Simulation summary

HSE06 hybrid DFT gives Ga(Si)-C(i) in silicon (Si) (total magnetic moment 1 μB for q = 0 and 0 μB for q = -1, metastable configuration at q = 0) a mass-weighted displacement ΔQ between the charge states (0/-1) of 1.05 amu^½ Å and a largest displacement of an atom between the charge states (0/-1) of 0.12 Å. HSE06 hybrid DFT gives the N(O) defect in baddeleyite-type hafnium oxide (at the O site with 3 Hf neighbors (average distance 2.08 Å), spin moment 1 μB in the +6 charge state and 0 μB in the +5 charge state, with the +5 charge state in a metastable structure) (remark: it has rearranged away from the named sites; an unsure charge correction) a mass-weighted displacement ΔQ between the charge states (+6/+5) of 3.59 amu^½ Å and a largest displacement of an atom between the charge states (+6/+5) of 0.41 Å. HSE06 hybrid DFT predicts that interstitial C in 4H-SiC [P63mc] (net spin 2 μB at charge 0 and 1 μB at charge -1, in a metastable form at charge -1) (remark: the spin is unsure) has a mass-weighted displacement ΔQ between the charge states (0/-1) of 0.67 amu^½ Å and a largest displacement of an atom between the charge states (0/-1) of 0.07 Å. HISS gives the Ru(Al) defect in alpha-alumina [#167] (M_tot = 1 μ_B at q = -4, M_tot = 0 μ_B at q = -5) (remark: one charge is never the lowest (negative U); an unsure charge correction) a mass-weighted displacement ΔQ between the charge states (-4/-5) of 1.96 amu^½ Å and a largest displacement of an atom between the charge states (-4/-5) of 0.21 Å. DD-r²SCAN gives the P(O) defect in quartz (silica) [#154] (M_tot = 0 μ_B at q = +3, M_tot = 1 μ_B at q = +2) (remark: it has rearranged away from the named sites; one charge is never the lowest (negative U); an unsure charge correction) a mass-weighted displacement ΔQ between the charge states (+3/+2) of 7.03 amu^½ Å and a largest displacement of an atom between the charge states (+3/+2) of 0.89 Å. r2SCAN meta-GGA predicts that Sc on Ga's site next to a vacancy of N in wurtzite GaN [P63mc] (net spin 0 μB at charge +1 and 1 μB at charge 0) has a mass-weighted displacement ΔQ between the charge states (+1/0) of 2.29 amu^½ Å and a largest displacement of an atom between the charge states (+1/0) of 0.13 Å. DD-r²SCAN gives the Ge(Si) defect in β-silicon nitride [#176] (M_tot = 0 μ_B at q = 0, M_tot = 1 μ_B at q = -1) (remark: one charge is never the lowest (negative U)) a mass-weighted displacement ΔQ between the charge states (0/-1) of 2.58 amu^½ Å and a largest displacement of an atom between the charge states (0/-1) of 0.25 Å. HSE06 hybrid DFT gives interstitial Ga in InGaZnO4 [P2/m] (with its cations ordered, net spin 1 μB at charge +2 and 0 μB at charge +1, in a metastable form at charge +2) (remark: one charge is never the lowest (negative U); the same atoms are lower as another defect) a mass-weighted displacement ΔQ between the charge states (+2/+1) of 1.62 amu^½ Å and a largest displacement of an atom between the charge states (+2/+1) of 0.11 Å.